{"formula": "inverse Heusler Mn2CoGa", "sg": "F-43m", "xc": "r²SCAN", "remark": "doubtful: the run may have ended in a false, metastable or unconverged electronic or spin state", "volume [Å³/atom]": 12.8}
{"formula": "PbCd3SnTe5", "sg": "Cm", "xc": "r²SCAN", "volume [Å³/atom]": 30.2}
{"formula": "BiSbGeO5", "sg": "Cm", "xc": "PBEsol", "volume [Å³/atom]": 14.3}
{"formula": "Nb3V3IrAu", "sg": "R3", "xc": "PBEsol", "volume [Å³/atom]": 15.3}
{"formula": "CoAuIn3", "sg": "P3m1", "xc": "r²SCAN+rVV10", "volume [Å³/atom]": 19.2}
{"formula": "Au2AgAl", "sg": "P4/mmm", "xc": "r²SCAN+D3(BJ)", "volume [Å³/atom]": 16.4}
{"formula": "Fe6Ga4Si3Ge5", "sg": "Amm2", "xc": "PBEsol", "volume [Å³/atom]": 13.0}
{"formula": "AlIn2GaN4", "sg": "I-4", "xc": "BLYP+D3(BJ)", "volume [Å³/atom]": 13.4}